Within DFT (r2SCAN), SrGaGe (space group P-6m2) is found to have a mass density of 5.14 g cm⁻³, a decomposition energy (negative if stable) of 21 meV per atom, a cohesive energy (E_coh) of 3.45 eV atom⁻¹ and a DOS at the Fermi level of 0.34 per eV per atom. Within r2SCAN+rVV10, Na8Li15F23 (space group P-1) is found to have a mass density of 2.62 g cm⁻³ and a cohesive energy (E_coh) of 4.22 eV atom⁻¹. PtSnTe (space group Pca21) was studied in DFT (r2SCAN), where its mass density equals 10.46 g cm⁻³, its decomposition energy (negative if stable) equals -93 meV per atom and its cohesive energy (E_coh) equals 4.30 eV atom⁻¹. Within r2SCAN+U+rVV10, KMnBr3 (space group Pnma) is found to have a mass density of 3.88 g cm⁻³ and a decomposition energy (negative if stable) of 22 meV per atom. Experiment gives it a density of 3.85 g/cm³ (NH4CdCl3 type, powder, 298 K, pycnometry). LiMn2FeO4 (space group Pmn21) was studied in DFT (r2SCAN), where its mass density equals 4.14 g cm⁻³, its decomposition energy (negative if stable) equals 17 meV per atom and its cohesive energy (E_coh) equals 4.94 eV atom⁻¹. Within DFT (r2SCAN), Zr2NiS (space group P21/m) is found to have a mass density of 6.94 g cm⁻³, a decomposition energy (negative if stable) of 107 meV per atom, a cohesive energy (E_coh) of 5.80 eV atom⁻¹ and a DOS at the Fermi level of 0.57 per eV per atom. Cs2BrCl (space group P4/mmm) was studied in r2SCAN+rVV10, where its mass density equals 4.35 g cm⁻³, its decomposition energy (negative if stable) equals 4 meV per atom and its cohesive energy (E_coh) equals 3.28 eV atom⁻¹. TlIF6 (space group R-3m) was studied in DFT (r2SCAN), where its mass density equals 5.23 g cm⁻³ and its cohesive energy (E_coh) equals 2.79 eV atom⁻¹. Within r2SCAN+U, Sr4NiO5 (space group R-3m) is found to have a mass density of 5.34 g cm⁻³ and a decomposition energy (negative if stable) of 109 meV per atom. Within r2SCAN+rVV10, Zr2CCl2 (space group P-3m1) is found to have a mass density of 4.81 g cm⁻³, a decomposition energy (negative if stable) of -127 meV per atom, a cohesive energy (E_coh) of 6.25 eV atom⁻¹ and a DOS at the Fermi level of 0.28 per eV per atom. Pt2Te3 (space group P-3m1) was studied in optB86b-vdW, where its mass density equals 9.04 g cm⁻³, its decomposition energy (negative if stable) equals 200 meV per atom and its DOS at the Fermi level equals 0.47 per eV per atom. Within r2SCAN+rVV10, MnPtSe3 (space group R-3) is found to have a mass density of 7.74 g cm⁻³, a decomposition energy (negative if stable) of 119 meV per atom and a cohesive energy (E_coh) of 4.06 eV atom⁻¹. BaAlSn (space group P3m1) was studied in DFT (r2SCAN), where its mass density equals 4.81 g cm⁻³, its decomposition energy (negative if stable) equals 10 meV per atom, its cohesive energy (E_coh) equals 3.53 eV atom⁻¹ and its DOS at the Fermi level equals 0.44 per eV per atom. TaCl (space group P63/m) was studied in r2SCAN+rVV10, where its mass density equals 7.86 g cm⁻³, its decomposition energy (negative if stable) equals 576 meV per atom, its cohesive energy (E_coh) equals 5.36 eV atom⁻¹ and its DOS at the Fermi level equals 0.16 per eV per atom. Within DFT (LDA), KHgBi (space group P-6m2) is found to have a mass density of 7.09 g cm⁻³ and a DOS at the Fermi level of 0.075 per eV per atom. Np3Ni4Ge4 (space group Immm) was studied in DFT (r2SCAN), where its mass density equals 10.87 g cm⁻³, its cohesive energy (E_coh) equals 4.86 eV atom⁻¹ and its DOS at the Fermi level equals 0.78 per eV per atom. Within DFT (r2SCAN), CsFe4Sb12 (space group Im-3) is found to have a mass density of 7.43 g cm⁻³, a decomposition energy (negative if stable) of 82 meV per atom, a cohesive energy (E_coh) of 2.93 eV atom⁻¹ and a DOS at the Fermi level of 0.35 per eV per atom. CaNi(OH)6 (space group R3) was studied in r2SCAN+rVV10, where its mass density equals 2.90 g cm⁻³, its decomposition energy (negative if stable) equals 32 meV per atom and its cohesive energy (E_coh) equals 4.10 eV atom⁻¹. NiMnRh2O6 (space group R3) was studied in r2SCAN+U, where its mass density equals 6.84 g cm⁻³ and its decomposition energy (negative if stable) equals 27 meV per atom. Within DFT (r2SCAN), AcTaO4 (space group I41/a) is found to have a mass density of 8.54 g cm⁻³, a decomposition energy (negative if stable) of 25 meV per atom and a cohesive energy (E_coh) of 7.31 eV atom⁻¹. Ra3Au2O4Br2 (space group I4/mmm) was studied in rev-vdW-DF2, where its mass density equals 8.92 g cm⁻³, its decomposition energy (negative if stable) equals 57 meV per atom and its DOS at the Fermi level equals 0.10 per eV per atom. NaLiB2O4 (space group I-4) was studied in DFT (r2SCAN), where its mass density equals 3.04 g cm⁻³, its decomposition energy (negative if stable) equals 78 meV per atom and its cohesive energy (E_coh) equals 5.72 eV atom⁻¹. Within DFT (r2SCAN), LiBiBeO3 (space group P-1) is found to have a mass density of 5.44 g cm⁻³, a decomposition energy (negative if stable) of 35 meV per atom and a cohesive energy (E_coh) of 4.72 eV atom⁻¹. LiLa2MnO6 (space group P-1) was studied in DFT (r2SCAN), where its mass density equals 6.39 g cm⁻³ and its cohesive energy (E_coh) equals 5.82 eV atom⁻¹.